formula  symmetry  case  method  minimum S-Ti distance [Å]  minimum S-Si distance [Å]
TiSi2 (titanium silicide)  Fddd, No. 70  sulfur in an interstitial position, competing low-energy geometry, S_Si plus the kicked-out Si in an off-lattice position, S coordination: 5 Ti + 6 Si, d(S–nearest ideal Si site) = 0.04 Å  r²SCAN  2.47  2.63